When a 3-atom Cu cluster on CH₃-terminated Si(111), with one CH₃ per top-layer Si atom is calculated with r2SCAN+rVV10 (remark: this method missed its lab check; reactions weren't searched for, so a lower one may exist), the ΔE (surface-bond-breaking vs lowest-energy intact configuration) is -0.18 eV.